Computed values

monoclinic MgCd4Se5 (space group Cm, no. 8) / PET-OMat-S+D3(BJ) (machine-learned potential) (remark: without LO-TO splitting) / top optical phonon 287 cm-1
monoclinic Y3Cu2Zn4 (space group C2/m, no. 12), (001) surface plane, film 7.6 angstroms in thickness / HSE03 (remark: doubtful: it includes the strain energy of another functional's geometry) / surface energy 1.10 J/m2